compound	space group	system	functional	remark	computed VBM–CBM gap [eV]	measured
LaNaO<sub>6</sub>Ti<sub>2</sub>	#38	on the lattice of NaLaHf2O6	HSEsol	-	3.8	-
Cs<sub>2</sub>I<sub>6</sub>PbV	#225	-	DFT-HSE06	-	2.9	-
CNa<sub>2</sub>SeZn<sub>2</sub>	#99	+3% uniaxial strain along [110]	HSE06@PBE	-	1.1	-
FGaMnO<sub>5</sub>Sr<sub>2</sub>	#47	+1.5% shear strain between [100] and [001]	DFT-PBE	not the ground state	0.0	-
GeO<sub>4</sub>Zr	#119	-	GW (G₀W₀@PBE)	-	4.9	-
wurtzite AlN	#186	at 6 GPa	DFT (LDA)	-	4.3	AlN (2H, P63mc) at ambient pressure: band gap 6.2 eV (direct)
C	Fd-3m	-1% biaxial strain in the (001) plane	GW (G₀W₀@PBE)	-	5.4	unstrained C (diamond, Fd-3m): band gap 5.48 eV (0 K)
O<sub>2</sub>Sn	#5	-	PBE0@PBE	-	4.7	O2Sn (phase not stated): band gap 3.6 eV (macroscopic bulk)
D022-TiGa3	I4/mmm	-	DFT-PBEsol	-	0.0	band gap 0 eV (tetragonal, a metal, no gap)
BKLi<sub>2</sub>N<sub>2</sub>	#139	+0.5% biaxial strain in the (110) plane	WC	-	3.4	-
Pb2ZrHfO6	P4/mmm	-	DFT-PBE	-	2.4	-
Pb<sub>3</sub>S<sub>5</sub>SeSn<sub>3</sub>	#8	-3% biaxial strain in the (001) plane	DFT-PBEsol	-	0.0	-